Simulation summary

| Formula | System | Method | Remark | ¹⁷O QCC (C_Q) [MHz] |
|---|---|---|---|---|
| a-In–Ga–Zn–O with cation ratio In:Ga:Zn = 2:1:1 | O atom (bonded to 2 In and 1 Ga at 1.83 to 2.14 Å), defect-free, quenched sample 4 | HSE06 on r²SCAN geometries | such values missed their lab check; a learned potential made the glass | 6.55 |